Calculated properties

formula & symmetry & theory & remark & ΔH_f [eV/atom] \\
\hline
Hf3SnSe5Te3 & P3m1 & HSE06 hybrid DFT & doubtful: it includes the strain energy of another functional's geometry & -1.1 \\